Calculated properties

Formula, Space group, Case, Method, Remark, Highest optical phonon frequency at Γ [cm^-1]
RuAl2, Fddd, -1% biaxial strain in the (001) plane, GGA-PBEsol, without LO-TO splitting, 474
Sr2ScNbO6, Fm-3m, -, GGA-PBEsol, without LO-TO splitting, 852
AgHSe, Aem2, -, rVV10, without LO-TO splitting, 2228
InAlMo₂O₈, P-3m1, -, GGA-PBEsol, without LO-TO splitting, 992
InP₃Sb₄, Cm, at the lattice parameters of InB₃Sb₄, GGA-PBEsol, without LO-TO splitting, 432
HgPb₂ZnTe₄, C2/m, -, GGA-PBEsol, without LO-TO splitting, 122
SrPb₅Te₆, C2/m, (010)-plane biaxial strain: +4.5%, GGA-PBEsol, without LO-TO splitting, 119
K3RbZnAs2, R3m, -, SevenNet-0 (machine-learned potential), without LO-TO splitting, 318
Mg₅STe₄, I-4m2, -, PET-OMAD-S (machine-learned potential), without LO-TO splitting, 301
ZrInSn₂, P4/mmm, -, HSE, without LO-TO splitting, 153
HgZnSSe, R3m, (0001)-plane biaxial strain: -1.5%, GGA-PBEsol, without LO-TO splitting, 299
CdHfN2, R-3m, -, r²SCAN, without LO-TO splitting, 614
AgAlTe2, I-42d, -, GGA-PBEsol, without LO-TO splitting, 312
HfZrB₄, P6/mmm, -, PET-OMAD-S (machine-learned potential), without LO-TO splitting, 750
BaRu₂GeAs, I4mm, -, GGA-PBEsol, without LO-TO splitting, 283
GaAlB₂Sb₄, Amm2, -, r²SCAN, without LO-TO splitting, 528
ScZr₂MgN, P4/mmm, +2.4% biaxial (001) strain at constant perpendicular cell length, GGA-PBEsol, without LO-TO splitting, 518
AgPtSb, F-43m, -, PET-MAD-S 1.6 (machine-learned potential), without LO-TO splitting, 151
NbRh₂, Cmcm, at the lattice parameters of WRh₂, GGA-PBEsol, without LO-TO splitting, 239
MgCdInBi, Pmmm, under uniaxial strain of -0.8% in the [001] direction, vdW-DF-C09, doubtful: the differences between the cells may be largely numerical noise or rounding; without LO-TO splitting, 193
VPd₇, I4/mmm, -, HISS, without LO-TO splitting, 244
Sc₃Al₂N₅, R-3m, -, r²SCAN, without LO-TO splitting, 756
Ti₂Rh, I4/mmm, (100)-plane biaxial strain: +1%, AM05, without LO-TO splitting, 341
TlCdInI₂Br₄, C2, -, r2SCAN+D3(BJ)-ATM, without LO-TO splitting, 176